Simulation summary

Compound	Symmetry	System	Method	r2SCAN mean-field band gap underlying one-shot GW [eV]
trigonal VAs2O6	P-31m	start: r²SCAN	DFT (r²SCAN)	0.71